r²SCAN+rVV10 gives one Xe atom in glassy TiSi2O6 (most favorable site in one cell, center to nearest glass atom 3.15 Å before insertion, shortest contact after insertion 3.36 Å for Xe–O, no thermal motion) (remark: a learned potential made the glass; bonds of the glass change) a highest harmonic frequency from the guest-only partial Hessian of 60 1/cm, a 2nd highest harmonic eigenfrequency of the guest with the glass immobilised of 50 1/cm and a 3rd highest harmonic eigenfrequency of the guest with the glass immobilised of 40 1/cm.
DFT-LDA gives GaN (wurtzite), Ca content 4.17% and Sn content 4.17% of cation sites (stress-free, single Ga44Ca2Sn2N48 special quasirandom structure, collective polarization reversal through the hexagonal-BN-like intermediate) (remark: not checked against measurements) a transition-state energy for polarization switching, relative to the initial polar state of 434.9 meV per formula unit, an end-point energy difference of the switching path (final minus initial) at fixed dopant arrangement of 2.0 meV per formula unit and a Ps = ΔP/2 along the c axis of 132.7 μC cm⁻².
ωB97X-D3(BJ) gives the transition state for the gas-phase ligand-exchange reaction SiHCl3 + BBr3 → SiHBrCl2 + BBr2Cl (singlet reaction channel) a d(Si–Cl) of the breaking bond of 2.31 angstrom, a Si-Cl Mayer bond order (breaking bond) of 0.69, a d(B–Br) of the breaking bond of 2.06 angstrom, a B-Br Mayer bond order (breaking bond) of 0.90, a r_Si–Br (forming bond) of 2.54 angstrom and a forming-bond Si-Br Mayer BO of 0.64.
rev-vdW-DF2 predicts that SiCl4(ads) on C54-TiSi2(111) (Si-term., 8.8 Br/nm² preadsorbed) (in-plane cell area 1.36 nm²) (remark: this method missed its lab check on clean surfaces; the surface itself rearranges; the layer has a lower arrangement that the search missed; may include a further rebuilding of the surface; the layer is metastable) has a binding energy to the surface (negative if bound) of -0.40 eV and a change in adsorption energy relative to the clean surface (positive = weaker binding) of -0.02 eV.
r2SCAN meta-GGA predicts that Pt segregant at the O-terminated Rh(111)/SiO2(0001) coincidence interface (SiO2 as α-quartz) (substituting for Rh 1.1 Å from the interface plane, one solute atom per 0.81 nm², matched at 13:4 surface cells, rotated by 13.9°, SiO2 strained by -1.5% and -1.5%) (remark: not checked against measurements; an idealized interface, with no sites tried inside the SiO2) has an E_seg vs. substitutional solute in bulk Rh (E_seg < 0: segregation favored) of 0.02 eV.
PBE0-D3(BJ)//ωB97X-D3(BJ) gives the gas-phase dissociative electron attachment e⁻ + ScCp2Br → ScCpBr⁻ + Cp (remark: not checked against measurements; a ground state's spin is unsure) a 0 K thermochemical limit for the reaction of 3.43 eV.
DD-PBE0 on HSE06 geometries predicts that Al-site Tc in α-alumina (charge -1, spin 1/2, about C3 symmetry, nucleus: Al with 6 O at 1.85 to 2.00 Å, 3.54 Å from the atom with the most spin, mean of 3 alike) has an aluminum-27 nuclear quadrupole coupling eQV_zz/h of -6.07 MHz and a Voronoi spin population of the atom of 0.001 electrons.
harmonic transition-state theory on r²SCAN+rVV10//rev-vdW-DF2 gives the dissociation of adsorbed SiHCl3 into adsorbed SiHCl2 and Cl on Mo-covered, Si-terminated tetragonal MoSi2(112) (19.4 Mo nm⁻²) (in-plane cell area 1.24 nm²) (remark: the same calculation in rev-vdW-DF2 missed its lab check on clean surfaces' barriers; the surface itself rearranges; the layer rearranges into a lower form than its reference; a pose with a barely broken bond is lower; an adsorbed state may be short-lived; no saddle was found on the path; further bonds break past the saddle) a log10 of the reverse rate constant in s⁻¹ at 300 °C, per site at unit coverages of -20.9.
r²SCAN on r²SCAN+rVV10 geometries gives a surface O atom (bonded to 2 Zr; accepting an H bond from N; 0.4 Å below the adsorbate-free surface's top heavy atom) beside reacted Ta(NMe2)5 (turned into C10H31N5Ta (with H from the slab, on O)) on hydroxylated monoclinic ZrO2(-111), with 4.5 bridging OH per nm² (coverage 0.75 per nm²) (remark: other products may be lower) a net Bader charge of the oxygen atom in the ground state of -1.25 e and a final-state Bader charge of O, including the core-hole charge of -0.78 e.
r²SCAN+rVV10 gives Pca2₁ HfO2 with Y on 12.5% and Mo on 6.25% of the cation sites (no applied stress, one SQS realization with cell contents Hf26Y4Mo2O64) a cell volume normalised by the number of cation sites of 33.83 Å3 and a ⟨δ_polar⟩ of the anions from fluorite sites of 0.266 angstrom.
G0W0@ωB97X-D3(BJ)//ωB97X-D3(BJ) gives gaseous SnF(NH2)3 (name: triamidofluorotin) (remark: not checked against measurements) an ionization energy of occupied level 2, counted from the highest, degenerate levels grouped of 13.3 eV, an ionization energy of occupied level 3, counted from the highest, degenerate levels grouped of 14.1 eV, an ionization energy of occupied level 4, counted from the highest, degenerate levels grouped of 14.5 eV, an ionization energy of occupied level 5, counted from the highest, degenerate levels grouped of 16.7 eV, an ionization energy of occupied level 6, counted from the highest, degenerate levels grouped of 17.4 eV and an ionization energy of occupied level 7, counted from the highest, degenerate levels grouped of 26.7 eV.
TASK on r²SCAN geometries predicts that GaP (F-43m) with Mg on 1.56% of the Ga sites (3.9×10²⁰ cm⁻³) (periodic array of neutral dopants, at the undoped r2SCAN lattice, no spin-orbit coupling) (remark: not checked against measurements) has a carrier group velocity at the Fermi surface divided by that of the pristine host band, corrected for the array's zone folding of 0.94, a spectral weight of the unfolded band at the Fermi surface of 94 %, a projection of the band onto Mg atoms at the Fermi surface of 0.4 % and a replaced-atom character of the undoped band at the Fermi surface of 0.4 %.